DD-RSH-CAM run on Mg1 Se2 Zn1 (space group #115), substitutional As impurity at the Se site, alloy with ordered site occupancies finished: nearest-neighbor As-Zn distance (charge state 0) = 2.44 Å, As off-site displacement, q = 0 = 0.14 Å